Simulation summary

InGa4AlN6 (P3m1) was studied in DFT (r2SCAN), where its a equals 3.223 Å, its unit cell dimension c equals 15.84 Å, its crystallographic density Dx equals 5.883 g/cc and its mean NN distance equals 1.944 Å.
VNbMoP3 (R3) (+0.8% biaxial strain in the (0001) plane) was studied in DFT (r2SCAN), where its a equals 5.663 Å, its unit cell dimension c equals 9.566 Å, its crystallographic density Dx equals 6.238 g/cc, its mean NN distance equals 2.450 Å, its shortest Nb–neighbor distance in the first coordination shell equals 2.476 Å and its distance from niobium to the furthest atom in its first coordination sphere equals 2.499 Å.